Computed values

Formula & System & Theory & Remark & Result \\
\hline
F–Re pair (neutral atoms, isolated) & zero of energy at infinitely separated atoms, lowest electronic state obtained & scalar-relativistic PBE0 & not checked against measurements & interatomic potential energy U(r) at r = 0.2 Å 10503.4 eV; interatomic potential energy U(r) at r = 0.25 Å 6454.7 eV; interatomic potential energy U(r) at r = 0.3 Å 4164.2 eV; interatomic potential energy U(r) at r = 0.35 Å 2765.5 eV; interatomic potential energy U(r) at r = 0.4 Å 1905.7 eV; interatomic potential energy U(r) at r = 0.45 Å 1355.3 eV \\
non-crystalline In–Ga–Zn oxide with [In]:[Ga]:[Zn] = 2:1:3 & 11 O atoms (those within 4 Å of the defect) at interstitial H (charge -1; as H on metal; nearest metals Zn at 1.7 Å, In at 2.0 Å, Zn at 3.0 Å, In at 3.0 Å and Zn at 3.5 Å) & r²SCAN & not checked against measurements; a learned potential made the glass; usually not the lowest form at this charge; without the cell's charged background, about 0.2 eV higher per unit of positive charge & average defect-induced change in the initial-state O 1s binding energy of the same atoms -0.13 eV \\
Sr₂HfO₄ in the Ruddlesden-Popper structure & (001) film, 0% epitaxial strain, P42/ncm structure & GGA-PBEsol & not checked against measurements & energy cost of straining the stress-free cell 0.0 meV per formula unit; mean in-plane stress σ_∥ (tension positive) 0.0 GPa \\
interstitial O in non-crystalline In-Ga oxide of metal ratio In:Ga = 1:2 & at a site where it relaxes in charge state 0 to a peroxide ion, with O–Ga bonds of 1.90 and 2.05 Å on one O and 1.97 and 2.01 Å on the other & HSE & a learned potential made the glass; not checked against measurements, and a related check on crystals missed; a single hole may be bound too weakly; one site in one model & (-1/-2) CTL below the CBM 1.85 eV; (-1/-2) CTL above the VBM 1.20 eV \\